ZrMn2CP [Cmcm]
functional: r²SCAN
N_4d(EF) of Zr in states/(eV·Zr atom): 0.38
N_3d(EF) of Mn in states/(eV·Mn atom): 0.83
N_2p(EF) of C in states/(eV·C atom): 0.14
N_3p(EF) of P in states/(eV·P atom): 0.17

LaPtP [P-6m2]
functional: r²SCAN
N_5d(EF) of La in states/(eV·La atom): 0.66
N_4f(EF) of La in states/(eV·La atom): 0.055
N_5d(EF) of Pt in states/(eV·Pt atom): 0.087
N_3p(EF) of P in states/(eV·P atom): 0.15

Ti12PdAl3 [P4/mmm]
functional: r²SCAN
N_3d(EF) of Ti in states/(eV·Ti atom): 1.10
N_4d(EF) of Pd in states/(eV·Pd atom): 0.23
N_3p(EF) of Al in states/(eV·Al atom): 0.14

Sc6Pt5Ga [P2/m]
functional: r²SCAN
N_3d(EF) of Sc in states/(eV·Sc atom): 0.56
N_5d(EF) of Pt in states/(eV·Pt atom): 0.23
N_4s(EF) of Ga in states/(eV·Ga atom): 0.041
N_4p(EF) of Ga in states/(eV·Ga atom): 0.50

Y6Pd5Pt [Cmmm]
functional: r²SCAN
N_4d(EF) of Y in states/(eV·Y atom): 0.66
N_4d(EF) of Pd in states/(eV·Pd atom): 0.18
N_5d(EF) of Pt in states/(eV·Pt atom): 0.19

NiPd6Sn [P4/mmm]
functional: r²SCAN
N_3d(EF) of Ni in states/(eV·Ni atom): 1.51
N_4d(EF) of Pd in states/(eV·Pd atom): 0.77
N_5s(EF) of Sn in states/(eV·Sn atom): 0.11
N_5p(EF) of Sn in states/(eV·Sn atom): 0.22

Sr4Pd3Ag [Pmm2]
functional: r²SCAN
N_4d(EF) of Sr in states/(eV·Sr atom): 0.35
N_4d(EF) of Pd in states/(eV·Pd atom): 0.074
N_4d(EF) of Ag in states/(eV·Ag atom): 0.018

NiPd [Pmma]
functional: r²SCAN
N_3d(EF) of Ni in states/(eV·Ni atom): 1.04
N_4d(EF) of Pd in states/(eV·Pd atom): 0.48